Computed values

Task: estimate the DFT-r2SCAN result for an O atom (bonded to 2 Ga and 1 Zn; 3.17 Å from the defect) at an O vacancy holding one H (charge +1; as H on metal; the missing O was bonded to 1 In, 1 Ga and 1 Zn; nearest metals Zn at 1.7 Å, Ga at 2.0 Å, In at 2.6 Å, Ga at 3.1 Å and Ga at 3.2 Å) in amorphous indium gallium zinc oxide with an atomic ratio of In:Ga:Zn = 1:3:2 (remark: such values missed their lab check; a learned potential made the glass).
Answer: ¹⁷O QCC (C_Q) 4.71 MHz and quadrupolar asymmetry parameter ηQ 0.64

Q: What does TASK on r2SCAN geometries give for Si₃Ge:Al (P-4m2, [Al] = 7.5×10²⁰ cm⁻³, 2.08% of Si sites) (ordered alloy, periodic array of neutral dopants, site beside 2 Si and 2 Ge, at the undoped r2SCAN lattice, site symmetry mm2, no spin-orbit coupling) (remark: the same calculation in HSE06 missed its lab check; another form is close in energy, and other methods may prefer it)?
A: The calculated band gap change of the undoped host at the same hole concentration in a jellium background is 0.017 eV, the hole optical mass in the jellium-doped pure host at equal carrier density is 0.316 m_0 and the unscreened plasmon energy of the undoped host at matched hole density in a homogeneous neutralizing background is 1.81 eV.

Task: estimate the DFT-r2SCAN result for an O atom (bonded to 3 Ga; 3.51 Å from the defect) at an O vacancy holding one H (charge -1; as H on metal; the missing O was bonded to 4 Ga; nearest metals Ga at 1.2 Å, Ga at 1.5 Å, Ga at 3.2 Å, Ga at 3.4 Å and Ga at 3.4 Å) in Ga₂O₃ (amorphous) (remark: such values missed their lab check; a learned potential made the glass; metals trap two of the electrons, and in HSE06 such forms are almost never as stable as charge +1).
Answer: ¹⁷O QCC (C_Q) 4.13 MHz and quadrupolar asymmetry parameter ηQ 0.24

Q: What does harmonic transition-state theory on RPBE//rev-vdW-DF2 give for the reaction CHC* → C2* + H* on Rh(111)?
A: The 200 °C forward rate constant, log10(k/s⁻¹) is 0.3, the 300 °C forward rate constant, log10(k/s⁻¹) is 2.6, the 400 °C forward rate constant, log10(k/s⁻¹) is 4.2 and the log10 kb (s⁻¹ per site, unit coverages) at 300 °C is 6.9.

Q: What does RPBE give for a single Ir adatom on Ir(111) with Pd in a quarter of its top layer (remark: not checked against measurements; the added element's arrangement is assumed)?
A: The lowest-barrier direction's hop activation energy is 1.263 eV and the energy barrier for the exchange mechanism with a surface atom is 1.298 eV.

Q: What does r2SCAN-D4//ωB97X-D3(BJ) give for the gas-phase electron–InCl₃(PH₃) collision process yielding the InCl₂(PH₃)⁺ fragment ion, a neutral Cl atom and 2 free electrons (remark: not checked against measurements)?
A: The thermochemical threshold Eth(0 K) is 10.93 eV.

Task: estimate the DFT-r2SCAN result for an O atom (bonded to 2 In and 2 Zn; 2.98 Å from the defect) at interstitial H (charge -1; as H on metal; nearest metals In at 1.9 Å, Zn at 2.1 Å, Ga at 2.1 Å, Zn at 2.3 Å and In at 3.1 Å) in InGaZnO₄ (amorphous) (remark: such values missed their lab check; a learned potential made the glass; usually not the lowest form at this charge).
Answer: ¹⁷O QCC (C_Q) 1.88 MHz and quadrupolar asymmetry parameter ηQ 0.35

Q: What does ωB97M-V/SMD//B3LYP-D4 give for Si-O scission by HOAc (aqueous, SiO₂ modeled as the cluster Si(OSiH₃)(OH)₂-OSiH₃) (3 extra explicit H2O, [etchant] = 1 M, associative pathway) (remark: this method missed its lab check)?
A: The Gibbs free energy of the reactant complex relative to the separated reactants at 25 °C is 17.1 kJ mol⁻¹, the Gibbs energy of activation Δ‡G for TS1 measured from the isolated reactants (formation of the Si-O bond, 25 °C) is 77.2 kJ mol⁻¹, the relative free energy ΔG of the adduct IM1 at 25 °C (separated reactants taken as zero) is 74.2 kJ mol⁻¹, the G(INT2, adduct) − G(separated reactants) at 25 °C is 73.5 kJ mol⁻¹, the ΔG‡ for Si-O bond cleavage via TS3 measured from the separated reactants at 25 °C is 77.6 kJ mol⁻¹ and the product-complex free energy at 25 °C, referenced to the free reactants is 48.0 kJ mol⁻¹.